Computed values

Q: What does harmonic transition-state theory on optB88-vdW//rev-vdW-DF2 give for SiFN(CH3)2* ⟶ SiN(CH3)2* + F* on the Si-terminated ZrSi2(021) surface (c < a < b) (remark: the same calculation in rev-vdW-DF2 missed its lab check on barriers; the barrier may be too low, as DFT didn't follow the whole path)?
A: The log10 of the forward rate constant in s⁻¹ (200 °C) is 7.9, the log10 of the forward rate constant in s⁻¹ (300 °C) is 8.8, the log10 of the forward rate constant in s⁻¹ (400 °C) is 9.5 and the log10 of the backward rate constant in s⁻¹ (300 °C, per site at unit coverages) is 5.8.

Task: estimate the r2SCAN result for an O atom (bonded to 2 Ga and 1 Zn; 3.46 Å from the defect) at an O vacancy (charge +2; the missing O was bonded to 2 Ga and 1 Zn; nearest metals Ga at 1.7 Å, Ga at 2.0 Å, Zn at 2.3 Å, Ga at 2.6 Å and Ga at 2.7 Å) in Ga-Zn-O in the amorphous phase (Ga:Zn at. ratio 1:1) (remark: such values missed their lab check; a learned potential made the glass).
Answer: quadrupole coupling C_Q of ¹⁷O -3.56 MHz and field-gradient asymmetry η 0.72

Task: estimate the LAK on r2SCAN geometries result for an O atom (bonded to 2 In and 2 Zn; 2.71 Å from the defect) at interstitial H (charge +1; as a hydroxyl; nearest metals In at 2.4 Å, In at 2.6 Å, Zn at 2.8 Å, In at 2.8 Å and In at 2.8 Å) in In-Zn-O in the amorphous phase (In:Zn at. ratio 5:1) (remark: such values missed their lab check; a learned potential made the glass; the sign means little, as η is near 1).
Answer: quadrupole coupling C_Q of ¹⁷O 3.33 MHz

Task: estimate the HSE06 ΔSCF on r2SCAN+rVV10 geometries result for a Si atom (in SiH3; bonded to 3 H, and to Si of the surface) of reacted Si2H6 (split into SiH3 (on Si) and H4OSi (with OH from the slab, with no bond to the surface)) on Si0.5Ge0.5(100) passivated with OH on the Si end and H on the Ge end of every dimer, switching sides from one dimer to the next in the row (coverage 0.82 × 10¹⁴ cm⁻²) (remark: not checked against measurements; one random arrangement of the alloy; other products may be lower).
Answer: core-level Si 2p3/2 binding-energy shift (relative to Si bonded to 3 H and Si in gaseous Si2H6) -2.06 eV

Task: estimate the CCSD(T)//ωB97X-D3(BJ) result for the gas-phase dissociative electron attachment e⁻ + NbCl4(SMe) → NbCl3(SMe) + Cl⁻ (remark: not checked against measurements; some of this molecule's thresholds have a large triples correction).
Answer: thermochemical threshold energy at 0 K -0.57 eV

Task: estimate the r2SCAN result for cleavage on the (010) plane of Cu3Sn (Pmmn) (D0a structure, axes b < c < a, cut between atomic planes 2.14 Å apart, with Cu and Sn outermost on both sides).
Answer: traction (at a rigid opening of 0.15 Å) 9.88 GPa, traction (at a rigid opening of 0.3 Å) 15.1 GPa, traction (at a rigid opening of 0.45 Å) 16.8 GPa, traction (at a rigid opening of 0.53 Å) 17.0 GPa, traction (at a rigid opening of 0.6 Å) 16.8 GPa and traction (at a rigid opening of 0.8 Å) 15.0 GPa

Task: estimate the r2SCAN+rVV10 result for the band of the symmetric In-C stretch of CH3 bonded to In (one mode per cell) at the reacting site after the step Hf-O-H* + InMe3 → Hf-O-InMe2* + CH4 (earlier: HfCl4 binds at O-H and loses Cl as HCl, then H2O replaces the grafted group's Cl with OH, releasing HCl (three times)) on low-cristobalite SiO2(101) (single-silanol coverage: 4.9 nm⁻²) (A_cell = 1.6 nm²) (remark: not checked against measurements; the product may have lower forms).
Answer: infrared intensity (per cell, field normal to the surface) 0.1 km/mol

Q: What does r2SCAN give for cubic BN (F-43m) doped with Si on 1.56% of the B sites (1.3×10²¹ cm⁻³) (neutral dopants in a periodic supercell, undoped r2SCAN lattice parameters, without SOC) (remark: not checked against measurements)?
A: The Fermi level above the conduction band edge (undoped host with as many electrons in jellium) is 0.481 eV.

Q: What does r2SCAN+rVV10 give for a C atom (bonded to H, 2 C and Pt, and to Co of the surface; one of 2 alike) of intact adsorbed Pt(MeCp)Me3 on adsorbate-free Co (0001) facet (coverage 1.19 × 10¹⁴ cm⁻²) (remark: at best metastable, as a reacted form is lower)?
A: The bond length C-H is 1.08 Å, the shortest bond length C-C is 1.45 Å, the longest bond length C-C is 1.47 Å, the bond length C-Pt is 2.40 Å, the bond length C-Co (to the surface) is 2.27 Å and the height above the adsorbate-free surface's top heavy atom is 2.4 Å.

Task: estimate the PBEsol result for the band of the O-H stretch of hydrogen-bonded OH bonded to two Hf (the higher in wavenumber of 2 such; one mode per cell) at the reacting site after the step O-HfCl3* + H2O → O-HfCl2(OH)* + HCl (earlier: HfCl4 binds at O-H and loses Cl as HCl) on amorphous HfO2 surface model (OH coverage = 6.7 nm⁻²) (A_cell = 1.2 nm²) (remark: such values missed their lab check in r2SCAN+rVV10; one small patch, and a learned potential made the glass; the product may have lower forms).
Answer: harmonic wavenumber 3307 cm-1

Q: What does HSE06 on r2SCAN geometries give for niobium interstitial in hydrogenated SiCN glass, 39 at.% hydrogen (defect charge 0, energetically preferred site of each cell, arithmetic mean over cells) (remark: not checked against measurements; the glass is a bond-switching model)?
A: The solution energy (against a free Nb atom) is -4.09 eV.

Q: What does r2SCAN+rVV10 give for an F atom (bonded to In of the surface; one of 2 alike) of reacted SF6 (split into F3S (with no bond to the surface), 2 × F (on In) and F (on P)) on clean (110) surface of InP (coverage 0.68 × 10¹⁴ cm⁻²) (remark: other products may be lower)?
A: The bond length F-In (to the surface) is 2.12 Å and the height above the adsorbate-free surface's top heavy atom is 1.3 Å.

Q: What does rev-vdW-DF2 give for AlH(CH3) adsorbed on Al-terminated Al3Ti(110) precovered with 17.1 Al per nm² (1.4 nm² cell)?
A: The shortest bond from adsorbate Al to surface Al is 2.77 Å, the shortest bond from adsorbate H to surface Al is 1.79 Å, the Al-C bond length within the adsorbate is 1.98 Å, the C-H bond length within the adsorbate is 1.10 Å and the Al-H bond length within the adsorbate is 1.74 Å.

Q: What does r2SCAN give for an O atom (bonded to 2 Ga and 1 Zn; to 2 Ga and 2 Zn without the defect; 1.88 Å from the defect) at an O vacancy holding two H (charge +2; as one H on metal and a hydroxyl; the missing O was bonded to 3 Ga; nearest metals Ga at 1.8 Å, Ga at 2.0 Å, Ga at 2.2 Å, Ga at 3.1 Å and Zn at 3.6 Å) in Ga-Zn-O in the amorphous phase (Ga:Zn at. ratio 5:1) (remark: such values missed their lab check; a learned potential made the glass)?
A: The quadrupole coupling C_Q of ¹⁷O is 5.65 MHz and the field-gradient asymmetry η is 0.34.

Task: estimate the r2SCAN+rVV10 result for the band of the antisymmetric deformation of CH3 bonded to N (the lower in wavenumber of 2 such; one mode per cell) at the reacting site after the step Hf(NMe2)4 → Hf(NMe2)3* + NMe2* on Ru(0001) with a (2×2) O adlayer at quarter-monolayer coverage in hcp hollows (A_cell = 1.0 nm²) (remark: such values missed their lab check in r2SCAN+rVV10; the product may have lower forms).
Answer: harmonic wavenumber 1357 cm-1 and harmonic wavenumber with D in place of H 978 cm-1

Q: What does r2SCAN give for the point defect Ce_Al in Al7GaN8 (Cm, monoclinic) (alloy with ordered site occupancy, 4b crystallographic site with 4 adjacent nitrogen atoms, 1.89 Å away on average)?
A: The distance from the Ce atom to its nearest neighbour, N (charge +1) is 2.16 Å, the displacement of the Ce atom from the lattice site (charge +1) is 0.05 Å, the distance from the Ce atom to its nearest neighbour, N (charge 0) is 2.22 Å, the displacement of the Ce atom from the lattice site (charge 0) is 0.02 Å, the distance from the Ce atom to its nearest neighbour, N (charge -1) is 2.26 Å and the displacement of the Ce atom from the lattice site (charge -1) is 0.03 Å.